{"formula": "HfZrTiTe6", "sg": "P3m1", "xc": "r2SCAN+D3(BJ)", "remark": "without LO-TO splitting", "highest Γ-point phonon frequency [cm^-1]": 254}